Compound & System & Theory & Remark & Enthalpy change from the free reactants at 298 K [kJ/mol] \\
\hline
product complex of the gas-phase ligand exchange TaF5 + Al(N(CH3)2)3 → Ta(N(CH3)2)F4 + Al(N(CH3)2)2F & multiplicity: singlet & ωB97M-V//ωB97X-D3(BJ) & not checked against measurements & -254.5 \\
the reactant complex of the gas-phase ligand exchange GaF3 + SiH2Cl2 → GaHF2 + SiHCl2F & singlet & PBE0-D3(BJ)//ωB97X-D3(BJ) & not checked against measurements & -54.2 \\